Calculated properties

## HgGa$_2$S$_2$Se$_2$ [C2, No. 5], shear strain of +3% between the [100] and [010] directions
PBEsol results
strain-induced change in total energy: 1.967 meV/atom
shear stress component: 0.885 GPa

## Ba4CaSe5 [R-3m], +3.38% shear strain between [0001] and [1-100]
PET-MAD-S 1.6 (machine-learned potential) results
strain-induced change in total energy: 4.047 meV/atom
shear stress component: 1.126 GPa

## In3Al3NP5 [P3m1], +1% uniaxial strain along [1-100]
r2SCANh results
strain-induced change in total energy: 0.865 meV/atom
axial stress under uniaxial loading (tensile positive): 1.264 GPa

## silver aluminium telluride (AgAlTe$_2$) [I$\bar{4}$2d, No. 122], -0.8% [110] uniaxial strain
PBEsol results
strain-induced change in total energy: 0.296 meV/atom
axial stress under uniaxial loading (tensile positive): -0.396 GPa

## In$_3$AlS$_6$ [Cm, No. 8], shear strain of +1.2% between the [100] and [010] directions
rVV10 results
remark: doubtful: the cells may differ in a second way, such as a distortion that only some of them made, so their differences needn't come from the stated change
strain-induced change in total energy: -0.877 meV/atom
shear stress component: 0.038 GPa

## LiI [P-3m1], -0.5% uniaxial strain along [1-100]
r2SCAN+D3(BJ) results
strain-induced change in total energy: 0.030 meV/atom
axial stress under uniaxial loading (tensile positive): -0.058 GPa

## IrN2 [P21/c], +1.5% uniaxial strain along [100], other dimensions held
PBEsol results
strain-induced change in total energy: 4.923 meV/atom
axial stress under uniaxial loading (tensile positive): 11.41 GPa

## Hg$_4$ZnSe$_2$Te$_3$ [R3m, No. 160], biaxially strained by -3% in the (11$\bar{2}$0) plane, cell otherwise fixed
PET-OMat-S+D3(BJ) (machine-learned potential) results
strain-induced change in total energy: 16.42 meV/atom
avg. in-plane stress (+ = tension): -2.428 GPa

## Ag4TiTe4 [I-42m], -4.5% biaxial strain in the (110) plane
PET-OMAD-S+D3(BJ) (machine-learned potential) results
strain-induced change in total energy: 27.44 meV/atom
avg. in-plane stress (+ = tension): -3.887 GPa

## polar orthorhombic hafnia [Pca2$_1$, No. 29], (001) plane strained biaxially by -2%
PET-OMAD-S (machine-learned potential) results
strain-induced change in total energy: 13.54 meV/atom
avg. in-plane stress (+ = tension): -10.24 GPa

## tantalum tetratelluride (TaTe$_4$) [P4/mcc, No. 124], +0.8% [001] uniaxial strain
HISS+SOC results
strain-induced change in total energy: 0.558 meV/atom
axial stress under uniaxial loading (tensile positive): 0.785 GPa

## InNbO4 [Pnc2], +2.4% biaxial strain in the (001) plane, other dimensions held
PBEsol results
strain-induced change in total energy: 16.40 meV/atom
avg. in-plane stress (+ = tension): 8.580 GPa

## AlN [Fm-3m], -3% biaxial strain in the (110) plane
r2SCAN results
strain-induced change in total energy: 36.43 meV/atom
avg. in-plane stress (+ = tension): -24.56 GPa

## SiC [P3m1], -1.5% biaxial strain in the (11-20) plane
Tersoff (force field) results
strain-induced change in total energy: 8.488 meV/atom
avg. in-plane stress (+ = tension): -9.232 GPa

## Ag$_{10}$PtAu [Fmmm, No. 69], (100) plane strained biaxially by +3%
HSE06 results
remark: doubtful
strain-induced change in total energy: 15.10 meV/atom

## zinc-blende ZnS [F-43m], -3% biaxial strain in the (111) plane, other dimensions held
PET-MAD-S 1.6 (machine-learned potential) results
strain-induced change in total energy: 21.04 meV/atom
avg. in-plane stress (+ = tension): -6.155 GPa

## beta1-Cu$_3$Al [Fm$\bar{3}$m, No. 225], +1% [001] uniaxial strain
HSE06 results
remark: doubtful: the k-mesh, or the interpolation on it, may be too coarse
strain-induced change in total energy: -0.115 meV/atom
axial stress under uniaxial loading (tensile positive): 0.235 GPa

## BaMgPH [P6$_3$mc, No. 186], (0001) plane strained biaxially by -2%
PBEsol+D3(BJ)+SOC results
strain-induced change in total energy: 6.113 meV/atom
avg. in-plane stress (+ = tension): -2.334 GPa

## Si$_2$GeSn [Cm, No. 8], -1.5% [010] uniaxial strain
r2SCAN results
strain-induced change in total energy: 2.097 meV/atom
axial stress under uniaxial loading (tensile positive): -1.831 GPa

## Sb$_2$S$_2$Se [R$\bar{3}$m, No. 166], (0001) plane strained biaxially by -1.5%
r2SCAN+rVV10 results
remark: doubtful
strain-induced change in total energy: 4.104 meV/atom

## In$_2$Al$_2$NP$_3$ [Pmm2, No. 25], -3% [010] uniaxial strain
r2SCAN+SOC results
strain-induced change in total energy: 8.236 meV/atom
axial stress under uniaxial loading (tensile positive): -4.473 GPa

## AlZn$_3$ [R$\bar{3}$m, No. 166], (0001) plane strained biaxially by -1.5%
PBEsol results
remark: doubtful: the k-mesh, or the interpolation on it, may be too coarse
strain-induced change in total energy: 0.942 meV/atom
avg. in-plane stress (+ = tension): -0.315 GPa

## MAX-phase niobium gallium carbide, (11$\bar{2}$0) plane strained biaxially by +2.4%
PET-MAD-S 1.6 (machine-learned potential) results
strain-induced change in total energy: 16.05 meV/atom
avg. in-plane stress (+ = tension): 7.390 GPa

## Ca$_2$Co$_3$Au [R$\bar{3}$m, No. 166], (10$\bar{1}$0) plane strained biaxially by +2%
CHGNet 0.3.0 (machine-learned potential) results
strain-induced change in total energy: 5.102 meV/atom
avg. in-plane stress (+ = tension): 2.167 GPa

## CdHgZn$_2$S$_4$ [P$\bar{4}$2m, No. 111], shear strain of +5.4% between the [110] and [001] directions
vdW-DF-cx results
strain-induced change in total energy: 5.881 meV/atom
shear stress component: 1.528 GPa

## MgCu$_2$HfTe$_4$ [I$\bar{4}$2m, No. 121], (001) plane strained biaxially by -3%
PET-OMAD-S (machine-learned potential) results
strain-induced change in total energy: 7.213 meV/atom
avg. in-plane stress (+ = tension): -1.338 GPa

## Mg$_2$ZnCdPt$_2$O$_8$ [Imm2, No. 44], -0.5% [010] uniaxial strain
MACE-MPA-0+D3(BJ) (machine-learned potential) results
strain-induced change in total energy: 0.160 meV/atom
axial stress under uniaxial loading (tensile positive): -0.870 GPa

## strontium hexafluorogermanate (SrGeF$_6$) [Fm$\bar{3}$m, No. 225], (111) plane strained biaxially by -2.4%
PBEsol results
strain-induced change in total energy: 2.458 meV/atom
avg. in-plane stress (+ = tension): -0.879 GPa

## Sn$_2$As$_2$Te$_5$ [P$\bar{3}$m1, No. 164], biaxially strained by +2% in the (0001) plane, cell otherwise fixed
LDA results
strain-induced change in total energy: 8.378 meV/atom
avg. in-plane stress (+ = tension): 2.247 GPa

## CsBrF$_2$ [R$\bar{3}$m, No. 166], (0001) plane strained biaxially by -1.5%
vdW-DF-C09 results
strain-induced change in total energy: 1.351 meV/atom
avg. in-plane stress (+ = tension): -0.690 GPa

## delta-Pd2Al3 [P-3m1], -1% biaxial strain in the (11-20) plane
PET-OMat-S (machine-learned potential) results
strain-induced change in total energy: 2.493 meV/atom
avg. in-plane stress (+ = tension): -2.470 GPa

## WAl$_5$ [R32, No. 155], +3.6% strain along the [1$\bar{1}$00] axis, no transverse cell relaxation
EAM (force field) results
remark: doubtful: it relaxed to a cell whose proportions differ from the given one's by over 8%
strain-induced change in total energy: 5.624 meV/atom
axial stress under uniaxial loading (tensile positive): 2.389 GPa